First-principles data

spinel Zn2SiO4 by DFT (PBEsol) -> formation enthalpy -2.01 eV atom⁻¹; vs experiment: Zn2SiO4 (R-3): formation enthalpy = -1636.7 kJ/mol, or -2.4233 eV/atom (298 K)
YScGa2N4 (space group P4mm, no. 99) by DFT (PBEsol) -> formation enthalpy -1.00 eV atom⁻¹
Al3BN2P2 (space group P-4m2, no. 115) by DFT-LDA -> formation enthalpy -0.89 eV atom⁻¹
Sr3Al2Si2 (space group Immm) by MACE-MPA-0 (machine-learned potential) -> formation enthalpy -0.41 eV atom⁻¹
ordered ZnS0.5Se0.5 (space group P-6m2, no. 187) by revPBE -> formation enthalpy -0.54 eV atom⁻¹
ordered Zr0.5Ti1.5N (space group Amm2, no. 38) by PET-OMat-S (machine-learned potential) -> formation enthalpy -1.31 eV atom⁻¹
TaRhCo2 (space group P4/mmm, no. 123) by DFT (PBEsol) -> formation enthalpy -0.37 eV atom⁻¹
cubic CdTe by PET-OMAD-S (machine-learned potential) -> formation enthalpy -0.38 eV atom⁻¹; vs experiment: formation enthalpy = -100 kJ/mol (β)
ordered W0.5Mo0.5Ge0.5Si1.5 (space group P4mm, no. 99) by r2SCAN meta-GGA -> formation enthalpy -0.28 eV atom⁻¹
Heusler HfPd2Ga by DFT-LDA -> formation enthalpy -0.78 eV atom⁻¹
NbMoN (space group P3m1) by r2SCAN meta-GGA -> formation enthalpy -0.51 eV atom⁻¹
PbZnS2 (space group P-4m2, no. 115) by r2SCAN meta-GGA -> formation enthalpy -0.60 eV atom⁻¹
TiHfCN (space group P3m1, no. 156) by WC -> formation enthalpy -1.39 eV atom⁻¹
KYS2 (space group R-3m) by DFT (PBE) -> formation enthalpy -1.96 eV atom⁻¹
TaAlRu2 (space group P4/mmm, no. 123) by r2SCAN meta-GGA -> formation enthalpy -0.75 eV atom⁻¹
CaGe2 (space group P-3m1, no. 164) by DFT (PBEsol) -> formation enthalpy -0.51 eV atom⁻¹